Simulation summary

hybrid DFT (HSE06) run on cubic RbSrCl3 in Pm-3m, no. 221 finished: calculated energy band gap = 6.0 eV
DFT (r2SCAN) run on orthorhombic GdTa3O9 in Pnma, no. 62 finished: mean net atomic charge of Gd from Bader analysis = 2.25 e, mean net atomic charge of Ta from Bader analysis = 3.05 e, mean net atomic charge of O from Bader analysis = -1.27 e
DFT (r2SCAN) run on hexagonal ErCo6Ge6 in P6/mmm, no. 191 finished: Ge 4p electron count per atom (filled states) = 2.9, centroid of the occupied Ge 4p PDOS (EF = 0) = -4.21 eV
DFT (r2SCAN) run on tetragonal Ti2CoPd in P4/mmm, no. 123 finished: elastic stiffness constant C11 = 201 GPa, elastic stiffness constant C12 = 130 GPa, elastic stiffness constant C13 = 139 GPa, elastic stiffness constant C33 = 216 GPa, elastic stiffness constant C44 = 68.2 GPa, elastic stiffness constant C66 = 63.1 GPa
DFT (r2SCAN) run on tetragonal PtCu15Zn4 in P4/mmm, no. 123 finished: real part ε1 of the complex permittivity for 633 nm light = -14, optical dielectric constant (imaginary part, 633 nm) = 7.7
DFT (r2SCAN) run on Rb2Cu2TiS4 in P42/mcm finished: hole effective mass in the ab plane = 1.2 m₀, effective mass of holes in the c direction = 3.9 m₀
r²SCAN+rVV10 run on TcCl2F5 in P-1 finished: VB1–VB2 splitting in the spin channel of the VBM = 0.02 eV
r²SCAN+rVV10 shifted to the HSE06 gap run on NpCl4F in I4/m finished: E_onset (direct absorption, α = 1/μm) = 2.78 eV, calculated energy difference ΔE (absorption onset minus band gap) = 0.03 eV, E_onset (direct absorption, α = 10/μm) = 3.53 eV, α at 589 nm (direct transitions only) = 0.00 per μm, limiting efficiency of a 0.5-micrometre-thick solar cell based on the direct absorption spectrum = 4.6 %
r²SCAN+rVV10 run on cubic Fr2AgCmCl6 in Fm-3m, no. 225 finished: mean net atomic charge of Fr from Bader analysis = 0.89 e, mean net atomic charge of Ag from Bader analysis = 0.65 e, average QTAIM charge on Cm = 2.01 e, mean net atomic charge of Cl from Bader analysis = -0.74 e
r²SCAN+rVV10 run on monoclinic C20H18FeO in P2_1, no. 4 finished: nearest-neighbour H–C distance = 1.07 Å, dNN(C–C) = 1.20 Å, nearest-neighbour C–O distance = 1.43 Å, nearest-neighbour Fe–C distance = 2.02 Å
DFT (r2SCAN) run on tetragonal ZrRu3Al2 in P4/mmm, no. 123 finished: nearest-neighbour Ru–Al distance = 2.62 Å, nearest-neighbour Zr–Ru distance = 2.74 Å
r²SCAN+SOC run on MoFe4Pt in F-43m finished: Fe orbital moment for magnetization along the a axis = 0.046 Bohr magnetons, Pt orbital moment for magnetization along the a axis = 0.045 Bohr magnetons
r²SCAN+SOC run on hexagonal La3WO6(BO3) in P6_3, no. 173 finished: valence-band spin splitting = 6 meV, conduction-band spin splitting = 7 meV, spin-splitting coefficient αCB = 0.05 eV Å
DFT (r2SCAN) run on Fe4Co3 in R-3m finished: mean net atomic charge of Fe from Bader analysis = 0.10 e, mean net atomic charge of Co from Bader analysis = -0.13 e
r²SCAN+rVV10 run on K3Sc3UTe8 in R-3m finished: total magnetic moment per atom = 0.1 μ_B/atom
r²SCAN+rVV10 shifted to the HSE06 gap run on monoclinic Rb3Ca2PaSe6 in C2/m, no. 12 finished: refractive index along c* at a wavelength of 589 nm = 2.23, refractive index at 589 nm for light polarized along b = 2.31, a-axis refractive index at 589 nm = 2.32
r²SCAN+rVV10 run on orthorhombic Zr6CI14 in Cmce, no. 64 finished: ΔEf = -1.1 eV per atom
DFT (r2SCAN) run on orthorhombic Ca2GaAlO5 in Cmc2_1, no. 36 finished: O 2p electron count per atom (filled states) = 5.2, VBM-referenced center of mass of the occupied O 2p partial DOS = -1.96 eV
r²SCAN+rVV10 run on Cs4HF3 in Pm-3m finished: mean net atomic charge of Cs from Bader analysis = 0.85 e, mean net atomic charge of H from Bader analysis = -0.74 e, mean net atomic charge of F from Bader analysis = -0.89 e
DFT (r2SCAN) run on orthorhombic La6AuIn3 in Pnnm, no. 58 finished: mean net atomic charge of La from Bader analysis = 1.15 e, mean net atomic charge of Au from Bader analysis = -1.98 e, mean net atomic charge of In from Bader analysis = -1.63 e
DFT (r2SCAN) run on cubic Ba2LaIrO6 in Fm-3m, no. 225 finished: electronic density of states at the Fermi level N(EF) = 0.33 per eV per atom
r²SCAN+rVV10 run on triclinic C4H10N4Na2O7 in P-1, no. 2 finished: bulk modulus divided by modulus of rigidity = 2.63, longitudinal wave velocity = 4.35 km/s, transverse wave speed cT = 2.19 km/s, average sound velocity = 2.45 km/s, Debye temperature = 347 K, minimum lattice contribution to the thermal conductivity = 1.1 W/(m K)
DFT (r2SCAN) run on monoclinic LaYRh in P2_1/c, no. 14 finished: unscreened plasma energy of the conduction electrons = 2.29 eV, lowest of the three principal unscreened plasma energies = 2.02 eV, energy of the lowest plasmon mode = 11.01 eV, Q_LSP (−ε′/ε″) at 633 nm = 0.21, total solar absorptance of an opaque surface = 46 %, T_vis of a 10 nm film = 35 %
r²SCAN+rVV10 run on monoclinic NaNbCl6 in P2_1/c, no. 14 finished: electron effective mass m* (in-plane) = 6.0 m₀, electron density-of-states effective mass = 8.9 m₀, effective density of states in the conduction band at 300 K = 6.7e+20 cm⁻³, energy distance from the lowest conduction band to the next = 0.00 eV, hole effective mass = 5.1 m₀, in-plane hole effective mass m*h,∥ = 5.5 m₀